Simulation summary

crystal & symmetry & functional & permittivity at 633 nm (ε1) & permittivity at 633 nm (ε2) \\
\hline
NiPtCuIn & F$\bar{4}$3m & r²SCAN & -5.8 & 19 \\
Nb$_{2}$VW$_{8}$ & C2/m & r²SCAN & -2.3 & 24 \\
MgZrRhGa & F$\bar{4}$3m & r²SCAN & 2.0 & 16 \\
LaRhPtAl$_{5}$ & Imm2 & r²SCAN & -1.3 & 19 \\